DFT results

BaNaP (P-62m, No. 189), 600 K | r²SCAN+rVV10 | lattice thermal conductivity within one 100 nm grain (a) 0.86 W/(m K) | lattice thermal conductivity within one 100 nm grain (b) 0.86 W/(m K) | lattice thermal conductivity within one 100 nm grain (c) 1.1 W/(m K)
ZnMgBaS3 (Cmcm, No. 63), 300 K | DFT-r2SCAN | lattice thermal conductivity within one 100 nm grain (a) 2.1 W/(m K) | lattice thermal conductivity within one 100 nm grain (b) 1.1 W/(m K) | lattice thermal conductivity within one 100 nm grain (c) 1.2 W/(m K)